r2SCAN+rVV10 gives ZrSn2Se6 (space group P-31m) a mass density of 5.56 g/cc, a decomposition energy ΔEd (compound minus competing phases) of 75 meV/atom and a crystal binding energy relative to isolated atoms of 3.98 eV atom⁻¹. HSE gives orthorhombic Ca3 Cr1 O4 (space group Pmmm) a computed lowest direct bandgap of 2.66 eV. PBEsol+DMFT at 600 K with a fixed double counting, paramagnetic predicts that hexagonal C1 Mg1 Mn2 (space group P6₃/mmc) (double counting: fixed, bands: pbesol, kelvin: 600) has a paramagnetic DMFT band gap of 0.0 eV, a mass renormalisation factor within DMFT of 4.41, a coefficient of the T-linear electronic heat capacity per formula unit in DMFT of 59.8 mJ/(mol K²), a DMFT persistent local moment of 1.90 μ_B and a DMFT local moment μ_loc (instantaneous) of 2.61 μ_B. r²SCAN gives orthorhombic Bi1 Fe2 La1 O6 (space group Pmn2₁) a shear modulus G of 69 GPa and a Young's modulus (Y) of 179 GPa. r²SCAN predicts that Ni2Pd4Te (space group P4/mmm) has a heat of formation of -0.1 eV atom⁻¹. r²SCAN predicts that rhombohedral Fe5 Sc3 V1 (space group R3̄m) has a mean atomic volume of 15 Å^3/atom. r2SCAN+U gives orthorhombic Co1 Li1 Mn2 O8 Zn2 (space group P2₁2₁2₁) a shear modulus G of 74 GPa and a Young's modulus (Y) of 194 GPa. HSE predicts that orthorhombic Fe1 O3 V1 (space group Pna2₁) has a computed band gap of 1.9 eV. r2SCAN+rVV10 gives orthorhombic BrF₅ (bromine pentafluoride) (space group Pnma) a mean atomic volume of 14 Å^3/atom. r²SCAN predicts that orthorhombic Cu2 Ni1 S4 Si1 (space group Fmm2) has a shear modulus G of 37 GPa and a Young's modulus (Y) of 97 GPa. r2SCAN+rVV10 gives cubic Sb1 Te1 Th2 (space group Fm3̄m) (remark: with spin-orbit coupling) a decomposition energy ΔEd (compound minus competing phases) of 43 meV/atom. r²SCAN gives triclinic Al5 Ca2 F19 (space group P1̄) a mean atomic volume of 11 Å^3/atom. r²SCAN predicts that orthorhombic Co6 Pt1 Rh1 (space group Pmma) has a mean atomic volume of 12 Å^3/atom. r2SCAN+rVV10 gives triclinic O5 Si1 Sn1 Zn1 (space group P1̄) a mass density of 5.19 g/cc, a decomposition energy ΔEd (compound minus competing phases) of 40 meV/atom and a crystal binding energy relative to isolated atoms of 5.29 eV atom⁻¹. r²SCAN gives orthorhombic C2 Ni1 W2 (space group Fmm2) (remark: the magnetic order is undecided) a total magnetic moment per atom of 0.1 μ_B/atom. r2SCAN+rVV10 predicts that monoclinic Al1 F2 N1 Se1 Si1 (space group P2₁/c) has a mass density of 3.45 g/cc, a decomposition energy ΔEd (compound minus competing phases) of 96 meV/atom and a crystal binding energy relative to isolated atoms of 5.21 eV atom⁻¹.